Computed values

Crystal & Symmetry & System & Theory & Remark & Result \\
\hline
PtIn₂ & Fm3̄m & cobalt substitutional on platinum, 1 in 8 & r2SCAN & - & density of states N(E) averaged over approximately EF ± 0.4 eV 0.427 states/eV per atom \\
Ge₁₀Si₅C & P1 & neutral germanium vacancy (site 10 of 10), 32-atom cell & HSE06 & doubtful: the average over energy may be far from the value at the Fermi level itself, and can even change the other way & density of states N(E) averaged over approximately EF ± 0.4 eV 0.053 states/eV per atom \\
LaPdGeN & P4/nmm & carbon substitutional on nitrogen, 1 in 8 & HSE06 & - & density of states N(E) averaged over approximately EF ± 0.4 eV 0.294 states/eV per atom \\
Ba₃CrN₃ & P6₃/m & - & OFR2 & - & density of states N(E) averaged over approximately EF ± 0.4 eV 0.189 states/eV per atom \\
AgCu5P & P4/mmm & neutral Cu vacancy (12-fold site), 28-atom cell & PBEsol & - & density of states N(E) averaged over approximately EF ± 0.4 eV 0.370 states/eV per atom \\
B2 CoAl & - & antimony substitutional on cobalt, 1 in 16 & r2SCAN & doubtful: the cells may be in different spin or electronic states, so their differences needn't come from the stated change & density of states N(E) averaged over approximately EF ± 0.4 eV 0.368 states/eV per atom; total magnetization of the cell 8.128 Bohr magnetons \\
Sc6Fe3Zn3BC2 & C2/m & - & SCAN & - & density of states N(E) averaged over approximately EF ± 0.4 eV 0.422 states/eV per atom \\
Sc₄Ir₃Ni & I4/mmm & cobalt substitutional on iridium (site 1 of 2), 1 in 12 & PBEsol & - & density of states N(E) averaged over approximately EF ± 0.4 eV 0.446 states/eV per atom \\
Hf₃Sb & P1 & tin substitutional on antimony, 1 in 8 & r2SCAN & - & density of states N(E) averaged over approximately EF ± 0.4 eV 0.627 states/eV per atom \\
Hf5Zr3C8 & P3m1 & W substituting for Zr (site 2 of 3), 1 in 9 & r2SCAN & - & density of states N(E) averaged over approximately EF ± 0.4 eV 0.260 states/eV per atom \\
η2-AlCu & C2/m & Hg substituting for Al (next to 3 Al and 8 Cu), 10% Hg & r2SCAN & - & density of states N(E) averaged over approximately EF ± 0.4 eV 0.214 states/eV per atom \\
SnGe₁₁ & P1 & antimony substitutional on germanium (site 9 of 11), 1 in 33 & PBEsol & - & density of states N(E) averaged over approximately EF ± 0.4 eV 0.186 states/eV per atom \\